{"compound": "ordered Ga0.5Al0.5Sb", "space_group": "P-4m2, No. 115", "system": "Cr interstitial (Cr_i), ordered alloy", "method": "r2SCAN+rVV10", "Bader charge on Cr for defect charge state q = +1 [e]": 0.68}